When a hydroxyl's O at interstitial H (charge +1) in amorphous InGaZnO4 of low density (5.53 g/cm³) is calculated with r2SCAN with a full core hole (remark: such values missed their lab check; a learned potential made the glass; some sites aren't minima in HSE06; some sites include a lasting rearrangement of the glass), the O K-edge XAS onset energy averaged over 16 sites (at a cross section of 0.25 Mb, broadened by 1 eV, aligned to the experimental ZnO peak) is 533.56 eV, the oxygen K-edge X-ray absorption threshold, lowest of 16 sites, taken where the cross section reaches 0.25 Mb with 1 eV broadening and calibration against the measured peak of ZnO is 532.62 eV, the maximum O K-edge absorption onset over 16 sites (cross-section threshold 0.25 Mb, 1 eV broadening, calibrated to the measured ZnO peak) is 534.49 eV, the 1σ dispersion in the onset position of the oxygen K absorption edge over 16 sites is 0.55 eV, the center of gravity of the O K-edge absorption from 528 to 548 eV (mean of 16 sites, 1 eV broadening, energy scale calibrated to the measured ZnO peak) is 539.47 eV and the O K-edge NEXAFS centroid position over 528–548 eV, lowest among 16 sites, after broadening by 1 eV and aligning to the peak measured for ZnO is 539.16 eV.